interface-adjacent H interstitial in the Al₂O₃/Al₀.₂₅Ga₀.₇₅N(0001) heterostructure, 0.9 Å into the Al0.25Ga0.75N from interface 2, the N face, (000-1), of Al0.25Ga0.75N against Al2O3, bonded to 1 N at charge +1, bonded to 2 Al at charge -1 | hybrid DFT (HSE06) (remark: one site in one model; shallow levels aren't counted; its depth differs with its charge) | stable charge with the Fermi level at the VBM of Al0.25Ga0.75N: 1 e | stable charge with the Fermi level at the CBM of Al0.25Ga0.75N: -1 e
•N≡Ga2Al dangling bond with an added F, near the interface of Si₃N₄ on polar-face Al₀.₂₅Ga₀.₇₅N, 1.0 Å into the Al0.25Ga0.75N from interface 2, the N face, (000-1), of Al0.25Ga0.75N against Si3N4 | hybrid DFT (HSE06) (remark: one site in one model; shallow levels aren't counted; a lower structure may be missing; the passivant doesn't stay bonded at the defect; the defect moves or rebonds away from this site; a nearby site is lower; a lower state of another sort isn't counted; its depth differs with its charge) | stable charge with the Fermi level at the VBM of Al0.25Ga0.75N: 0.00 e | stable charge with the Fermi level at the CBM of Al0.25Ga0.75N: -2 e
Al on Si's site near the interface of SiO2 on the polar faces of Al0.25Ga0.75N, 5.7 Å into the amorphous SiO2 from interface 2, the N face, (000-1), of Al0.25Ga0.75N against SiO2, at a site bonded to 4 O | DFT (r2SCAN) (remark: one site in one model; shallow levels aren't counted) | stable charge with the Fermi level at the VBM of Al0.25Ga0.75N: 0.00 e | stable charge with the Fermi level at the CBM of Al0.25Ga0.75N: -1 e